At the DFT (r2SCAN) level, an O atom (bonded to 1 In, 2 Ga and 1 Zn; to 1 In, 1 Ga and 1 Zn without the defect; 3.38 Å from the defect) at an O vacancy (charge 0; the missing O was bonded to 1 In, 2 Ga and 1 Zn; nearest metals Zn at 1.7 Å, Ga at 1.8 Å, Ga at 1.9 Å, In at 2.5 Å and Zn at 3.7 Å) in amorphous InGaZnO4 of low density (5.24 g/cm³) (remark: such values missed their lab check; a learned potential made the glass) shows a C_Q(¹⁷O) of -1.70 MHz and a quadrupolar asymmetry parameter ηQ of 0.36.